Simulation summary

Formula & Space group & System & Functional & Remark & Result \\
\hline
FeNb$_{2}$V$_{3}$ & R$\bar{3}$m, #166 & (0001) in-plane biaxial strain of +1.6%, no out-of-plane cell relaxation & DFT-r2SCAN & - & mean in-plane stress, positive in tension 6.762 GPa \\
table salt & R3m, #160 & (11$\bar{2}$0) biaxial strain, ε = +1.5% & PET-OMat-S+D3(BJ) (machine-learned potential) & - & mean in-plane stress, positive in tension 0.133 GPa \\
Cu$_{2}$Sn$_{2}$Y & P4/nmm, #129 & (001) biaxial strain, ε = +2% & r2SCAN+D3(BJ)-ATM & - & mean in-plane stress, positive in tension 2.430 GPa \\
Ba$_{2}$F$_{12}$HfZr & C222, #21 & (100) in-plane biaxial strain of +1.5%, no out-of-plane cell relaxation & DFT-r2SCAN & - & mean in-plane stress, positive in tension 2.842 GPa \\
Co$_{5}$NbTi$_{4}$ & P4/mmm, #123 & (100) biaxial strain, ε = -2.4% & DFT-PBEsol & - & mean in-plane stress, positive in tension -2.599 GPa; spin polarisation near the Fermi level 4.86 % \\
RbGaHf2O6 & P4/mmm & +1.5% biaxial strain in the (110) plane & DFT-r2SCAN & - & mean in-plane stress, positive in tension 4.761 GPa \\
In$_{3}$Ru & P4$_{2}$/mnm, #136 & (110) in-plane biaxial strain of +3%, no out-of-plane cell relaxation & DFT-r2SCAN & - & mean in-plane stress, positive in tension 5.576 GPa \\
Ga$_{3}$In$_{5}$Te$_{8}$ & Pm, #6 & (001) in-plane biaxial strain of +1.5%, no out-of-plane cell relaxation & DFT (LDA) & - & mean in-plane stress, positive in tension 1.494 GPa \\
CaOF & C2/m & +2.4% biaxial strain in the (001) plane & DFT-PBEsol & - & mean in-plane stress, positive in tension 3.199 GPa \\
Co$_{3}$Pt$_{2}$ & P$\bar{3}$m1, #164 & (0001) biaxial strain, ε = -0.75% & DFT-PBEsol & - & mean in-plane stress, positive in tension -4.271 GPa \\
Hf$_{5}$Zn$_{3}$ & P4/mmm, #123 & (001) biaxial strain, ε = -3% & DFT-r2SCAN & - & mean in-plane stress, positive in tension -3.000 GPa \\
CoGaRuTa & F$\bar{4}$3m, #216 & (111) in-plane biaxial strain of +2%, no out-of-plane cell relaxation & DFT-r2SCAN & - & mean in-plane stress, positive in tension 9.624 GPa \\
Cu$_{7}$Nb & Fm$\bar{3}$m, #225 & (001) biaxial strain, ε = +0.8% & DFT-PBEsol & - & mean in-plane stress, positive in tension 1.068 GPa \\
O$_{8}$Si$_{3}$Sn & C2, #5 & (001) biaxial strain, ε = +3% & DFT-r2SCAN & - & mean in-plane stress, positive in tension 0.942 GPa \\
YbScRh2Te2 & P-4m2 & -1% biaxial strain in the (001) plane & DFT-PBEsol & - & mean in-plane stress, positive in tension -1.970 GPa \\
Al$_{2}$CuNi & P4/mmm, #123 & (001) biaxial strain, ε = -1% & DFT-PBEsol & doubtful & mean in-plane stress, positive in tension -1.649 GPa \\